Simulation summary

We ran LAK on r2SCAN geometries on an O atom (bonded to 2 In and 1 Zn at 1.95 to 2.10 Å) in a-InGaZnO4 (cooling rate 3 K/ps) (quenched sample no. 8, free of defects) (remark: such values missed their lab check; a learned potential made the glass; the sign means little, as η is near 1) and found that its quadrupole coupling C_Q of ¹⁷O is -2.72 MHz.
We ran rev-vdW-DF2//r2SCAN+rVV10 on Hf(NEt2)4 adsorbed on α-cristobalite SiO2(101) with 2.4 OSiMe3 and 2.4 OH per nm² (not dissociated, surface concentration 0.61E14 cm-2) (remark: not checked against measurements; one of several forms of this termination) and found that its adsorption energy (negative if bound) is -0.76 eV.